DFT results

- triclinic Ag1 O3 Zr1 (P-1, no. 2): r2SCAN (remark: the magnetic order is undecided) maximum local moment m_max 0.41 Bohr magnetons, spontaneous magnetization 0.00 T
- Sc2GeTe4 (R-3m): HSE06 computed Eg (direct) 1.53 eV, computed E_gap with SO coupling 1.13 eV